Simulation summary

Q: What does hybrid DFT (HSE06) give for K2AuAsS4 (P21/m) (remark: or more)?
A: The mh* in the heaviest direction (HSE06) is 50 m_0.

Q: What does hybrid DFT (HSE06) give for monoclinic Zr4TeS11 (No. 6) (carriers: holes) (remark: or more)?
A: The mh* in the heaviest direction (HSE06) is 50 m_0.

Task: estimate the hybrid DFT (HSE06) result for tetragonal Mg7Na2K5H8F13 (No. 115) (carriers: holes) (remark: or more).
Answer: mh* in the heaviest direction (HSE06) 50 m_0

Q: What does hybrid DFT (HSE06) give for tetragonal germanium disulfide (No. 137) (remark: or more)?
A: The mh* in the heaviest direction (HSE06) is 50 m_0.

Task: estimate the hybrid DFT (HSE06) result for matsubaraite (Ti5Sr4Si4O22) (No. 12) (remark: or more).
Answer: mh* in the heaviest direction (HSE06) 50 m_0

Task: estimate the hybrid DFT (HSE06) result for orthorhombic Zn5CdSe3S3 (No. 25) (carriers: holes) (remark: or more).
Answer: mh* in the heaviest direction (HSE06) 50 m_0

Q: What does hybrid DFT (HSE06) give for orthorhombic W3Nb3HfLuO20 (No. 35) (carriers: holes) (remark: or more)?
A: The mh* in the heaviest direction (HSE06) is 50 m_0.

Task: estimate the hybrid DFT (HSE06) result for hexagonal ZnIn2S4 (P-3m1) (remark: or more).
Answer: mh* in the heaviest direction (HSE06) 50 m_0